[r²SCAN] Ca3NiSi2 [No. 62]: nearest-neighbour bond length d(Ni–Si) = 2.32 Å, nearest-neighbour bond length d(Ca–Si) = 2.92 Å, nearest-neighbour bond length d(Ca–Ni) = 2.95 Å
[r2SCAN+rVV10] Rb5BrCl4 [No. 12]: volume per atom = 36.0 Å³ per atom
[r²SCAN] Mn3RhPt4 [No. 65]: ρ × λ (worst axis) = 15.2 ×10⁻¹⁶ Ω m², current spin polarization = 13 %
[r2SCAN+U+rVV10] Ca3Mn5Cl16 [Cm]: width of the fully spin-polarized energy window below the VBM = 0.10 eV, spin splitting between the conduction band edges = 0.13 eV
[r²SCAN] Sc3Hf5P8 [No. 166]: volume per atom = 18.1 Å³ per atom
[r2SCAN+rVV10 shifted to the HSE06 gap] Rb2HfBr2F4 [No. 139]: ordinary index no at 589 nm (E ⊥ c) = 1.56, refractive index n in the crystallographic c direction at λ = 589 nm = 1.67
[r²SCAN] magnesium aluminate [No. 160]: formation enthalpy = -3.24 eV/atom [experimental value: MgAl2O4 (spinel, Fd-3m): formation enthalpy -2299.9 kJ/mol]
[r²SCAN] NaCuPaS3 [Cmcm]: unsigned quadrupole coupling constant (QCC) of Cu = 3.32 MHz, highest NQR transition frequency for Cu = 1.68 MHz
[r2SCAN+rVV10] Fr2TlYCl6 [No. 225]: electron density-of-states effective mass = 2.6 m_e, electron effective density of states (Nc) at 300 K = 1e+20 per cm³, CB1–CB2 separation = 0.15 eV, hole effective mass mh* = 0.73 m_e, valence-band density-of-states effective mass = 1.7 m_e, NV (300 K) = 5.6e+19 per cm³
[r2SCAN+rVV10] C6H20Cl2N4O4S [No. 15]: me*[010] = 1.5 m_e, me* along [101] = 2.1 m_e, me* at 30° from c = 3.8 m_e
[r²SCAN] V2Mo4Ga3C3 [No. 15]: N(EF) = 0.61 per eV per atom
[r²SCAN] SrCaMgGa [No. 216]: bulk modulus = 30 GPa